When the recoil ejection of H from the surface of initially clean Si(100)-p(2×2) (asymmetric dimers) with 6.8 H/nm² added (T = 0 K, cell area A = 1.18 nm², E_recoil = 3.707 eV, outward and ⊥ surface, outermost H bound to 1 surface Si, single trajectory) is calculated with r2SCAN molecular dynamics, the maximum restoring force on the H atom is 2.88 eV/Å, the height gained by the hydrogen atom at the force maximum is 0.53 Å, the polar angle of the outgoing velocity as the H comes free is 27 degrees, the in-plane Ek of the H recoil as it escapes the surface is 0.05 eV, the slab kinetic energy as the H atom clears the surface is 0.03 eV and the Δr_max of the slab atoms as the ejected H comes clear is 0.08 Å.

When the recoil ejection of H from the surface of OH/NH-terminated β-Si₃N₄(0001) (6.0 and 6.0 nm⁻², respectively) (1.50 nm² slab at 0 K, H launched at 5.403 eV along the outward normal from 0.69 Å below the top atom, 1 bond to substrate N, single run) is calculated with r2SCAN molecular dynamics, the maximum restoring force on the H atom is 4.76 eV/Å, the height gained by the hydrogen atom at the force maximum is 0.62 Å, the polar angle of the outgoing velocity as the H comes free is 38 degrees, the in-plane Ek of the H recoil as it escapes the surface is 0.15 eV, the slab kinetic energy as the H atom clears the surface is 0.20 eV and the Δr_max of the slab atoms as the ejected H comes clear is 0.20 Å.